DFT results

| Formula | System | Functional | Remark | Molecular adsorption energy (negative if bound) [eV] |
|---|---|---|---|---|
| amorphous SiO₂ with 4.1 OH/nm² | MoO2Cl2 adsorbed on a full inhibitor layer of (3-aminopropyl)triethoxysilane (bound by APTES + H* → SiC7H18NO2* + C2H6O; 1.4 per nm²), less one molecule per cell,, 1.45 nm² cell | ωB97M-V//r²SCAN+rVV10 | not checked against measurements; one patch of a glass that a learned potential made; the slab has a lower form | -1.29 |